DFT results

The band of the rock of CH3 bonded to Si (the highest in wavenumber of 3 such; one mode per cell) at the reacting site after the step SiMe3* → SiMe2* + Me* (earlier: SiMe3(NMe2) dissociates at its bond to NMe2) on Ir(111) with no preadsorbed species (1.0 nm² cell) was studied in GGA-PBEsol (remark: not checked against measurements; the product may have lower forms), where its surface-normal component of the infrared intensity per cell equals 26 km/mol. The band of the O-H stretch of hydrogen-bonded OH bonded to Ga and In (one mode per cell) at the reacting site after the step O-ZrCl3* + H2O → O-ZrCl2(OH)* + HCl (earlier: ZrCl4 binds at O-H and loses Cl as HCl) on amorphous InGaZnO4 with 6.9 OH/nm² (1.2 nm² cell) was studied in GGA-PBEsol (remark: not checked against measurements; one small patch, and a learned potential made the glass; other bonds also changed, which the equation doesn't show; the product may have lower forms; rough, from few k-points), where its in-plane IR intensity per cell (x + y) equals 2400 km/mol. The band of the wag of SiH2 bonded to C and Si (mixed with the Si-C stretch of CH3 bonded to Si; rock of CH3 bonded to Si; one mode per cell) at the reacting site after the step SiH3CH3(g) → SiH2CH3* + H* (at the two atoms of one dimer (bare Si and bare Si)) on clean Si0.5Ge0.5(001)-(2×1) surface (2.5 nm² cell) was studied in rev-vdW-DF2 (remark: not checked against measurements; the product may have lower forms), where its surface-normal component of the infrared intensity per cell equals 8.3 km/mol. The band of the up-and-down vibration of H bonded to three Mo (mixed with the in-plane vibration of H bonded to three Mo; one mode per cell) at the reacting site after the step SiH4 → SiH3* + H* on Mo(110) with no preadsorbed species (1.1 nm² cell) was studied in GGA-PBEsol (remark: not checked against measurements; the product may have lower forms), where its surface-normal component of the infrared intensity per cell equals 0.1 km/mol. Within GGA-PBEsol, the band of the Mo-Cl stretch of Cl bonded to Mo (one mode per cell) at the reacting site after the step MoO2Cl2 → MoO2Cl* + Cl* on Co(0001) with no preadsorbed species (0.8 nm² cell) (remark: not checked against measurements; the product may have lower forms) is found to have a surface-normal component of the infrared intensity per cell of 30 km/mol. The band of the Si-O stretch of OH bonded to Hf and Si (one mode per cell) at the reacting site after the step Hf-O-H* + SiH(NMe2)3 → Hf-O-SiH(NMe2)2* + HNMe2 (earlier: HfCl4 binds at O-H and loses Cl as HCl, then H2O replaces the grafted group's Cl with OH, releasing HCl (three times)) on low-cristobalite SiO2(101) (single-silanol coverage: 4.9 nm⁻²) (1.6 nm² cell) was studied in r2SCAN+rVV10 (remark: not checked against measurements; the product may have lower forms), where its surface-normal component of the infrared intensity per cell equals 43 km/mol. Within GGA-PBEsol, the band of the antisymmetric N-H stretch of weakly hydrogen-bonded NH2 bonded to Hf and Si (one mode per cell) at the reacting site before the step N-Hf(NH2)(NMe2)2* + NH3 → N-Hf(NH2)2(NMe2)* + HNMe2 (earlier: Hf(NMe2)4 binds at N-H and loses NMe2 as HNMe2, then NH3 replaces the grafted group's NMe2 with NH2, releasing HNMe2) on β-Si3N4(0001) covered with NH2 (6.0 nm⁻²) and NH (6.0 nm⁻²) (1.5 nm² cell) (remark: not checked against measurements) is found to have a surface-normal component of the infrared intensity per cell of 0.5 km/mol. The band of the antisymmetric stretch of H bonded to Ru and Si (mixed with the symmetric stretch of H bonded to Ru and Si; bend of SiH bonded to three Ru; one mode per cell) at the reacting site before the step Cl* + SiH3* → SiH3Cl (earlier: SiH3Cl dissociates at its bond to Cl) on Ru(0001) with no preadsorbed species (1.0 nm² cell) was studied in r2SCAN+rVV10 (remark: not checked against measurements), where its surface-normal component of the infrared intensity per cell equals 1.3 km/mol. The band of the umbrella of CH3 bonded to Ge (one mode per cell) at the reacting site after the step GeH3CH3(g) → GeH2CH3* + H* (at the two atoms of one dimer (bare Si and bare Si)) on clean Si(001)-2×1 (2.4 nm² cell) was studied in GGA-PBEsol (remark: not checked against measurements; the product may have lower forms; rough, from few k-points), where its in-plane IR intensity per cell (x + y) equals 1.3 km/mol. The band of the antisymmetric Si-C stretch of CH3 bonded to Si (mixed with the rock of CH3 bonded to Si; one mode per cell) at the reacting site after the step SiMe3(NMe2) → SiMe3* + NMe2* on Au(111) with no preadsorbed species (1.2 nm² cell) was studied in GGA-PBEsol (remark: not checked against measurements; the real surface's full reconstruction is left out; the product may have lower forms), where its surface-normal component of the infrared intensity per cell equals 0.0 km/mol. Within GGA-PBEsol, the band of the O-H stretch of OH bonded to Ga (2 modes per cell) at the reacting site after the step O-H* + MoO2Cl2 → O-MoO2Cl* + HCl on GaAs(110) with OH and H coadsorbed one per site on all first-layer Ga and As atoms respectively (1.4 nm² cell) (remark: not checked against measurements; the product may have lower forms) is found to have a surface-normal component of the infrared intensity per cell of 44 km/mol. The band of the Ge-O stretch of OH bonded to Ge (4 modes per cell) at the reacting site before the step O-H* + HfCl4 → O-HfCl3* + HCl on Ge(100)-(2×1), with one OH and one H on each dimer, and every OH on the same side of the row (1.3 nm² cell) was studied in GGA-PBEsol (remark: not checked against measurements; rough, from few k-points), where its in-plane IR intensity per cell (x + y) equals 110 km/mol. The band of the antisymmetric Cu-O stretch of O bonded to three Cu (2 modes per cell) at the reacting site after the step RuO4 → RuO3* + O* on Cu(111) with no preadsorbed species (0.9 nm² cell) was studied in GGA-PBEsol (remark: not checked against measurements; the product may have lower forms), where its surface-normal component of the infrared intensity per cell equals 0.0 km/mol. The band of the W-O stretch of O bonded to Mo and W (mixed with the Mo-O stretch of O bonded to Mo and W; one mode per cell) at the reacting site after the step MoO2Cl2 → MoO2Cl* + Cl* on W(110) with no preadsorbed species (1.1 nm² cell) was studied in GGA-PBEsol (remark: not checked against measurements; the product may have lower forms), where its surface-normal component of the infrared intensity per cell equals 9.3 km/mol. Within rev-vdW-DF2, the band of the umbrella of CH3 bonded to Si (one mode per cell) at the reacting site after the step SiH3CH3(g) → SiH2CH3* + H* (at the two atoms of one dimer (bare Si and bare Si)) on clean Si0.25Ge0.75(001)-(2×1) surface (2.5 nm² cell) (remark: not checked against measurements; the product may have lower forms) is found to have a surface-normal component of the infrared intensity per cell of 0.1 km/mol. Within GGA-PBEsol, the band of the symmetric N-H stretch of weakly hydrogen-bonded NH2 bonded to Al (2 modes per cell) at the reacting site after the step N-H* + N-Hf(NH2)3* → (N)2Hf(NH2)2* + NH3 (earlier: HfCl4 binds at N-H and loses Cl as HCl, then NH3 replaces the grafted group's Cl with NH2, releasing HCl (three times)) on AlN(10-10) with NH2 and H coadsorbed one per site on all first-layer Al and N atoms respectively (0.9 nm² cell) (remark: not checked against measurements; the product may have lower forms; rough, from few k-points) is found to have an in-plane IR intensity per cell (x + y) of 28 km/mol. Within GGA-PBEsol, the band of the rock of CH3 bonded to Si (mixed with the antisymmetric Si-C stretch of CH3 bonded to Si; the 2nd highest in wavenumber of 3 such; 2 modes per cell) at the reacting site after the step S-H* + SiMe3(NMe2) → S-SiMe3* + HNMe2 on ZB ZnS(110) at a coverage of 1 H2S per top-layer Zn (2/3 as H2S*, 1/3 as SH* + H*) (1.2 nm² cell) (remark: not checked against measurements; the product may have lower forms) is found to have a surface-normal component of the infrared intensity per cell of 1.9 km/mol. Within r2SCAN+rVV10, the band of the bend of CH bonded to two C and Ru (mixed with the C-C stretch of CH bonded to two C and Ru; the 3rd highest in wavenumber of 5 such; 3 modes per cell) at the reacting site after the step O-H* + Ru(EtCp)2 → O-Ru(EtCp)* + EtCpH on surface-hydroxylated α-Al2O3(0001) with bridge-bonded OH at an areal density of 15.3 nm⁻² (1.4 nm² cell) (remark: not checked against measurements; the product may have lower forms) is found to have a surface-normal component of the infrared intensity per cell of 5.8 km/mol. The band of the Hf-Cl stretch of Cl bonded to Hf (one mode per cell) at the reacting site after the step N-H* + HfCl4 → N-HfCl3* + HCl on GaN(10-10) with NH2 and H coadsorbed one per site on all first-layer Ga and N atoms respectively (1.0 nm² cell) was studied in GGA-PBEsol (remark: not checked against measurements; the product may have lower forms; rough, from few k-points), where its in-plane IR intensity per cell (x + y) equals 12 km/mol. Within rev-vdW-DF2, the band of the Mo-O stretch of O bonded to Mo (mixed with the bend of OH bonded to Si; one mode per cell) at the reacting site after the step O-H* + MoO2Cl2 → O-MoO2Cl* + HCl on 4H-SiC(0001) surface with each topmost Si atom terminated by one OH group (1.0 nm² cell) (remark: not checked against measurements; an idealized termination; the product may have lower forms) is found to have a surface-normal component of the infrared intensity per cell of 120 km/mol. The band of the Si-H stretch of SiH bonded to Hf and two O (one mode per cell) at the reacting site after the step O-H* + SiH3(NSi2H6) → O-SiH3* + disilazane on OH-covered monoclinic HfO2(-111) (2.3 terminal OH nm⁻², 2.3 bridging OH nm⁻²) (1.3 nm² cell) was studied in rev-vdW-DF2 (remark: not checked against measurements; the product may have lower forms), where its surface-normal component of the infrared intensity per cell equals 51 km/mol.